Computed values

Q: What does DFT-r2SCAN give for C54 TiSi2 with S substituted on Si sites at the (113) twin boundary (substituting for Si 1.6 Å from the boundary plane, one solute atom per 0.72 nm², with a the shortest axis and c the longest) (remark: not checked against measurements)?
A: The segregation energy from a substitutional site in bulk TiSi2 (negative if bound) is 0.00 eV.